Computed values

Task: estimate the r2SCAN result for AlAgPtCo (F$\bar{4}$3m, no. 216) (remark: doubtful).
Answer: V/N 14.6 Å³/atom